First-principles data

## baddeleyite (ZrO2), Mn replacing Zr, charge +2, spin 1/2, about C1 symmetry, nucleus: Mn with 6 O at 1.84 to 2.00 Å, part of the defect and with the most spin
DD-PBE0 on HSE06 geometries results
remark: not checked against measurements; the ground state is unsure; may be spin-contaminated
quadrupole coupling eQVzz/h of ⁵⁵Mn: 25.8 MHz

## zinc-blende SiGe, Mn interstitial, an ordered alloy, charge +2, spin 5/2, about Td symmetry, nucleus: Mn with 4 Si at 2.51 to 2.52 Å and 6 Ge at 2.83 Å, part of the defect and with the most spin
DD-PBE0 on HSE06 geometries results
remark: not checked against measurements
quadrupole coupling eQVzz/h of ⁵⁵Mn: 0.00 MHz